DFT results

[revPBE] C49 titanium disilicide(001) surface (space group Cmcm), film thickness 10.6 Å: work function = 4.2 eV; vs experiment: TiSi2 (Fddd): work function = 3.95 eV
[PBEsol] InGaAl₅PAs₆ (space group Cm): hole mass (harmonic mean over directions) = 0.202 m_e